Compound	Space group	Case	Theory	Remark	Result
RhRuFe₂	Fm-3m, No. 225	-	DFT (r2SCAN)	-	mass per unit volume 9.76 g/cm^3; energy relative to the most stable decomposition products 55 meV/atom; cohesive energy per atom 5.36 eV/atom; N(E_F) 0.34 per eV per atom
SrBC₂Br	P2₁, No. 4	-	DFT (r2SCAN)	-	mass per unit volume 4.03 g/cm^3; energy relative to the most stable decomposition products -37 meV/atom; cohesive energy per atom 5.86 eV/atom
FeSbO₄ (iron antimonate)	I4₁md, No. 109	element: Fe	PBEsol+U+V	-	average linear-response Hubbard U 6.32 eV; metal–ligand Hubbard ⟨V⟩ (LR) 1.14 eV; d-state share of the valence band edge calculated with PBEsol+U+V 11 %
NiCu₂F₆	P2₁/c, No. 14	-	a study of an altermagnet's splitting in HSE06 (with r2SCAN+U's k-mesh correction)	from a coarse k-mesh	average altermagnetic spin splitting (HSE06) 0.035 eV
Ga₃YS₆	R3, No. 146	-	hybrid DFT (HSE06)	-	computed band-gap energy 3.2 eV
CdRh	Pm-3m, No. 221	-	PBEsol, fully quasi-harmonic	-	mean linear thermal expansion coefficient at 300 K (full QHA, PBEsol) 13.1 ppm/K
TlHfF5	Amm2	-	hybrid DFT (HSE06)	-	computed band-gap energy 3.8 eV
Ag₂Te (silver telluride)	Im-3m, No. 229	-	DFT (PBE)	-	net magnetic moment μ 0.0 μB per atom